DFT results

Q: What does HSE06 at r²SCAN's lattice give for the F–N complex (F(O)–N(O)) in cubic yttrium sesquioxide (Ia-3, no. 206) (defect charge 0, C1 point symmetry)?
A: The average distance between the defect N atom and 4 neighboring Y atoms is 2.241 angstrom and the average distance between the defect F atom and 2 neighboring Y atoms is 2.341 angstrom.

Task: estimate the harmonic transition-state theory on rev-vdW-DF2 result for the reaction CH₃CHCH(a) → CH₂CHCH(a) + H(a) on IrSi(011), Si termination, b < a < c axis convention (remark: this method missed its lab check on barriers).
Answer: base-10 logarithm of the forward reaction rate constant in s⁻¹ at 200 °C 4.0, base-10 logarithm of the forward reaction rate constant in s⁻¹ at 300 °C 5.7, base-10 logarithm of the forward reaction rate constant in s⁻¹ at 400 °C 6.8 and log10 kb (s⁻¹ per site, unit coverages) at 300 °C 3.3

Task: estimate the ωB97X-D3(BJ) result for gaseous OtBu⁻ (singlet, anion of: tert-butoxyl radical).
Answer: shortest bond distance r(C–H) 1.104 angstrom, longest C-H bond 1.110 angstrom, carbon–carbon bond length 1.561 angstrom and carbon–oxygen bond length 1.351 angstrom

Task: estimate the PBE0-D3(BJ) result for the gas-phase reaction TiCl3(NEtMe) → TiCl3(NHMe) + C2H4 (remark: not checked against measurements).
Answer: molar enthalpy of reaction, Δ_rH_m, at 298 K 105.4 kJ/mol and reaction entropy at 298 K and 1 bar 166 J/(mol K)

Q: What does HSE06 ΔSCF on r²SCAN+rVV10 geometries give for a surface O atom (bonded to H and Si, and to Al of the adsorbate; 0.5 Å below the adsorbate-free surface's top heavy atom) beside the adsorbed product of the step O-H* + O-AlMeCl* → (O)2AlCl* + CH4 (earlier: AlMe2Cl monomer binds at O-H and loses Me as CH4) on amorphous SiO2 with 4.1 OH per nm² (coverage 0.69 per nm²) (remark: its lab check passed, but had no case like this; one small patch, and a learned potential made the glass; the surface is metastable, as it has a lower form; the product may have lower forms)?
A: The O 1s core-level binding energy (CLBE, from the surface's pre-adsorption vacuum level, aligned to one measured peak) is 540.41 eV and the ΔBE(O 1s) vs. the substrate peak is 2.24 eV.

Task: estimate the RPBE result for Sn at the Cu(111)/TiN(111) coincidence interface with N-terminated TiN (Γ = 1/0.66 atoms/nm², 4:3 interface supercell, twisted by 30°, TiN lattice strained -2.4% and -2.4%) (remark: not checked against measurements; an idealized interface, with no sites tried inside the TiN).
Answer: solute binding energy at the most stable site relative to a substitutional site in bulk Cu, negative if bound 0.00 eV

Q: What does r²SCAN+rVV10 give for the reaction GeCl2(g) → GeCl2* (addition to dangling bonds; the Ge atom bridges the two sites) at the two atoms of one dimer (bare Si and bare Si) on adsorbate-free Si(001)-(2×1) (cell cross-section 2.36 nm² parallel to the surface) (remark: not checked against measurements; other bonds change too)?
A: The reaction energy from separated reactants to product is -2.41 eV.

Q: What does r²SCAN give for an In atom (bonded to 6 O; 3.13 Å from the defect) at an O vacancy holding two H (charge 0; as two H on metals; the missing O was bonded to 2 Ga and 1 Zn; nearest metals Ga at 1.7 Å, Ga at 1.9 Å, Zn at 2.0 Å, Zn at 3.8 Å and In at 3.9 Å) in amorphous InGaZnO4 (remark: not checked against measurements; a learned potential made the glass; with the core hole its sign may differ)?
A: The In 1s binding energy shift in the initial-state approximation, relative to the In mean in the pristine film is -0.08 eV and the initial-state chemical shift of the In 1s XPS binding energy from the same atom's defect-free value is 0.08 eV.

Q: What does RPBE//r²SCAN+rVV10 give for the reaction O(surface) + 2 HF(g) → 2 F(surface) + H2O(g) on a-TiO₂(101) (a = anatase), initially bare, with 2.6 O per nm² each replaced by 2 F (simulation cell with a 1.16 nm² cross-section parallel to the surface) (remark: not checked against measurements)?
A: The mean energy change of the reaction on going from zero to this coverage is -1.05 eV and the average ΔE of reaction over the coverage range from 1.7 per nm² to the present coverage is -1.03 eV.

Q: What does PBEsol ΔSCF on r²SCAN+rVV10 geometries give for a Zn atom (in CH3Zn; bonded to C, and to 3 Rh of the surface) of reacted ZnMe2 (split into CH3Zn (on Rh) and CH3 (on Rh)) on clean Rh(111) surface (adsorption density 1.01 nm⁻²) (remark: not checked against measurements; other products may be lower)?
A: The core-level Zn 2p3/2 binding-energy shift (relative to Zn bonded to 2 C in gaseous ZnMe2, after adding the adsorbate-free surface's work function) is -2.62 eV.

Task: estimate the HSE06 ΔSCF on r²SCAN+rVV10 geometries result for a Ga atom (bonded to 3 C, and to O of the surface) of intact adsorbed GaEt3 on amorphous HfO2 with 6.7 OH per nm² (coverage 0.84 per nm²) (remark: not checked against measurements; one small patch, and a learned potential made the glass).
Answer: core-level Ga 2p3/2 binding-energy shift (relative to Ga bonded to 3 C in gaseous GaEt3) -2.46 eV

Task: estimate the HSE06 on r²SCAN+rVV10 geometries result for layered hexagonal GaN doped with 16.7 cat% La, held flat (lattice-matched in plane to wurtzite (0001), biaxially strained by -1%, one SQS supercell (Ga₄₀La₈N₄₈)) (remark: not checked against measurements).
Answer: valence-band edge referenced to that of the wurtzite film, with anion-site alignment 0.14 eV and CBM relative to the wurtzite film's CBM (anion-aligned) -0.30 eV